Computed values

[RPBE-D3//r2SCAN+rVV10] HfI4 adsorbed on α-quartz SiO2(0001) with 9.7 geminal silanols per nm², coverage 0.70 per nm², intact (remark: the same calculation in r2SCAN+rVV10 missed its lab check): adsorption energy E_ads (negative = exothermic) = -0.67 eV